Calculated properties

According to MACE-MPA-0 (machine-learned potential), EuMg2Bi2 in P-3m1 (+0.8% biaxial strain in the (0001) plane) has an energy relative to the unstrained cell of 0.848 meV/atom and a mean in-plane stress, positive in tension of 0.526 GPa.
At the GFN1-xTB (tight binding) level, Ga5InN6 in P31m ((10-10)-plane biaxial strain: -2%) shows an energy relative to the unstrained cell of 6.355 meV/atom and a mean in-plane stress, positive in tension of -3.848 GPa.
According to PET-OMAD-S (machine-learned potential), In2AuCu2 in P3m1 ((10-10)-plane biaxial strain: +2%) has an energy relative to the unstrained cell of 6.193 meV/atom and a mean in-plane stress, positive in tension of 2.791 GPa.
According to r2SCAN, a sheet of WMoS2Te2 (+1.2% biaxial strain in its plane) has an energy relative to the unstrained cell of 3.545 meV/atom and a mean in-plane stress, positive in tension of 1.506 N/m.
According to PBEsol, InCu2ScO4 in C2/m ((100)-plane biaxial strain: +3.6%) has an energy relative to the unstrained cell of 18.46 meV/atom and a mean in-plane stress, positive in tension of 6.189 GPa.
According to CHGNet 0.3.0+D3(BJ) (machine-learned potential), Mg3Zn5O8 in Imm2 (-0.75% biaxial strain in the (010) plane) has an energy relative to the unstrained cell of 0.718 meV/atom and a mean in-plane stress, positive in tension of -1.196 GPa.
According to PET-OMat-S (machine-learned potential), NiPtRu2 in P4/mmm (+1.2% axial strain in the [100] direction) has an energy relative to the unstrained cell of 1.554 meV/atom and a uniaxial stress, positive in tension of 3.047 GPa.
According to PBEsol, MgZnO2 in R-3m (-1% uniaxial strain along [0001]) has an energy relative to the unstrained cell of 0.859 meV/atom and a uniaxial stress, positive in tension of -2.714 GPa.
At the SevenNet-l3i5 (machine-learned potential) level, SnCa6GeO2 in P4/mmm ((001)-plane biaxial strain: +1.2%) shows an energy relative to the unstrained cell of 2.054 meV/atom and a mean in-plane stress, positive in tension of 1.221 GPa.
According to PBEsol, In4TeSeS2 in Pm ((001)-plane biaxial strain: -0.75%) has an energy relative to the unstrained cell of 0.540 meV/atom and a mean in-plane stress, positive in tension of -0.416 GPa.
At the MACE-MPA-0 (machine-learned potential) level, TaSc3O7 in C2221 ((001)-plane biaxial strain: +1%) shows an energy relative to the unstrained cell of 1.897 meV/atom and a mean in-plane stress, positive in tension of 2.504 GPa.
At the SevenNet-l3i5+D3(BJ) (machine-learned potential) level, Al3Sc5N8 in R-3m (-1.5% axial strain in the [1-100] direction) shows an energy relative to the unstrained cell of 2.137 meV/atom and a uniaxial stress, positive in tension of -4.684 GPa.
At the GFN1-xTB (tight binding) level, NiCo3Si8 in I4/mmm ((001)-plane biaxial strain: -1%) shows an energy relative to the unstrained cell of 1.396 meV/atom and a mean in-plane stress, positive in tension of -1.430 GPa.
At the PBE level, GaIn7P4As4 in Pmm2 (+1.6% equibiaxial strain in (001), other strain components zero) shows an energy relative to the unstrained cell of 5.001 meV/atom and a mean in-plane stress, positive in tension of 1.796 GPa.
According to WC, Ni2Rb3KO4 in Amm2 ((001)-plane biaxial strain: -2.4%) (remark: doubtful: it includes the strain energy of another functional's geometry) has an energy relative to the unstrained cell of -7.698 meV/atom.
At the SevenNet-0 (machine-learned potential) level, Co5Ru in P2/m (uniaxial [010] strain of +1%, laterally clamped) shows an energy relative to the unstrained cell of 1.009 meV/atom and a uniaxial stress, positive in tension of 2.823 GPa.